First-principles data

monoclinic AgPO3 (space group No. 14) was studied in DFT-r2SCAN, where its average on-site force constant of Ag equals 50 N/m, its average on-site force constant of P equals 983 N/m and its average on-site force constant of O equals 364 N/m. rhombohedral PbTa4O11 (space group No. 155) was studied in DFT-r2SCAN, where its average on-site force constant of Pb equals 84 N/m, its average on-site force constant of Ta equals 471 N/m and its average on-site force constant of O equals 234 N/m. hexagonal Ba3Pt2ZrO9 (space group No. 194) was studied in DFT-r2SCAN, where its average on-site force constant of Ba equals 82 N/m, its average on-site force constant of Pt equals 679 N/m, its average on-site force constant of Zr equals 369 N/m and its average on-site force constant of O equals 195 N/m. trigonal CoInTeO6 (space group No. 149) was studied in r2SCAN+U, where its average on-site force constant of Co equals 531 N/m, its average on-site force constant of In equals 213 N/m, its average on-site force constant of Te equals 741 N/m and its average on-site force constant of O equals 266 N/m. Within DFT-r2SCAN, half-Heusler HfIrSb (space group No. 216) is found to have an average on-site force constant of Hf of 219 N/m, an average on-site force constant of Ir of 221 N/m and an average on-site force constant of Sb of 195 N/m. hexagonal W3MoTe2Se6 (space group No. 187) was studied in r2SCAN+rVV10, where its average on-site force constant of W equals 350 N/m, its average on-site force constant of Mo equals 299 N/m, its average on-site force constant of Te equals 182 N/m and its average on-site force constant of Se equals 197 N/m. trigonal SrCuTeO6 (space group No. 149) was studied in DFT-r2SCAN, where its average on-site force constant of Sr equals 93 N/m, its average on-site force constant of Cu equals 413 N/m, its average on-site force constant of Te equals 655 N/m and its average on-site force constant of O equals 215 N/m. Within DFT-r2SCAN, cubic LaV2Al20 (space group No. 227) is found to have an average on-site force constant of La of 135 N/m, an average on-site force constant of V of 227 N/m and an average on-site force constant of Al of 105 N/m. Within r2SCAN+rVV10, triclinic KSbSeS (space group No. 2) is found to have an average on-site force constant of K of 35 N/m, an average on-site force constant of Sb of 134 N/m, an average on-site force constant of Se of 84 N/m and an average on-site force constant of S of 95 N/m. tetragonal Hf2ZrNi4Sb4 (space group No. 121) was studied in DFT-r2SCAN, where its average on-site force constant of Hf equals 202 N/m, its average on-site force constant of Zr equals 200 N/m, its average on-site force constant of Ni equals 148 N/m and its average on-site force constant of Sb equals 172 N/m. triclinic Tb6OsI10 (space group No. 2) was studied in r2SCAN+rVV10, where its average on-site force constant of Tb equals 109 N/m, its average on-site force constant of Os equals 253 N/m and its average on-site force constant of I equals 53 N/m. Within r2SCAN+rVV10, monoclinic BiNF3 (space group No. 15) is found to have an average on-site force constant of Bi of 238 N/m, an average on-site force constant of N of 807 N/m and an average on-site force constant of F of 96 N/m.